Simulation summary

r²SCAN+rVV10 run on Sb6S4Se2Te3 [Cm, monoclinic], nanosheet, 2 layers thick finished: effective mass of electrons = 0.14 mₑ
HSE06 run on MoV2Nb8 [C2/m, monoclinic], (110) facet, film 8.7 angstroms in thickness finished: theoretical VBM–CBM gap = 0.0 eV
LDA run on InCo2Y2 [P4/mbm, tetragonal] (remark: doubtful) finished: magnetization M = 0.1 Bohr magnetons per atom
HISS run on GaIn2P2Sb [I-4m2, tetragonal], (100) facet, film 6.3 angstroms in thickness finished: theoretical VBM–CBM gap = 0.5 eV
HSE06 run on ThSi2-type yttrium disilicide, Si-site Pd (PdSi), 1-in-20 replacement finished: density of electronic states g(E) within roughly 0.4 eV on either side of the Fermi level = 0.354 states/eV per atom
PBEsol run on Ga3PAs2, thin (010)-oriented layer, ~10 Å slab cut parallel to the {10-10} planes of the hexagonal parent structure finished: ionization energy = 4.9 eV
r²SCAN run on silver orthotellurate [R-3, rhombohedral], (11-20) facet, film 5.1 angstroms in thickness (remark: doubtful: it includes the strain energy of another functional's geometry) finished: surface energy per unit area = 0.6 J m-2
MVS run on NiCo6Ir [P-6m2, hexagonal], neutral Co vacancy (VCo) (site 2 of 2), supercell of 24 atoms finished: density of electronic states g(E) within roughly 0.4 eV on either side of the Fermi level = 0.873 states/eV per atom, spin polarization ratio near the Fermi energy = -66.34 %, net μ_spin per cell = 36.54 Bohr magnetons, maximum site-projected spin moment = 1.974 Bohr magnetons
PBEsol run on Nb2Hf2CN2 [Imm2, orthorhombic], (010) facet, film 6.7 angstroms in thickness finished: surface energy per unit area = 1.9 J m-2
HISS+SOC run on Ca2CdSb2 [Pnma], (010) surface, 9.2 Å film finished: ionization energy = 4.2 eV
PBEsol run on AlB2-type chromium diboride, B-site P (PB), 25% P substitution finished: density of electronic states g(E) within roughly 0.4 eV on either side of the Fermi level = 0.716 states/eV per atom, spin polarization ratio near the Fermi energy = -0.07 %, net μ_spin per cell = 0.234 Bohr magnetons, maximum site-projected spin moment = 0.116 Bohr magnetons
r²SCAN run on CoLaC [P2_1/c, monoclinic], (010) facet, film 12.5 angstroms in thickness finished: surface energy per unit area = 1.4 J m-2
r²SCAN run on K2Se5 [C2/m], neutral K vacancy, 28-atom cell, K-rich finished: E_form = 3.1 eV
EAM (force field) run on CuCo7 [Imm2, orthorhombic] finished: bulk modulus B = 180 GPa
optB86b-vdW run on ZnNi7 [Fm-3m, cubic], Ni-site Pt (PtNi) (next to 12 Ni), 1-in-28 replacement finished: density of electronic states g(E) within roughly 0.4 eV on either side of the Fermi level = 1.298 states/eV per atom, spin polarization ratio near the Fermi energy = -43.16 %, maximum site-projected spin moment = 0.510 Bohr magnetons
PBEsol run on FeCo2Pt3Ni2 [P4mm], (110) surface, 5.7 Å film finished: density of electronic states g(E) within roughly 0.2 eV on either side of the Fermi level = 1.466 states/eV per atom, spin polarization ratio near the Fermi energy = -48.98 %, maximum site-projected spin moment = 3.008 Bohr magnetons